First-principles data

Ti2Nb2Ge3 (space group R-3m) by r2SCAN meta-GGA -> ΔEf -0.29 eV per atom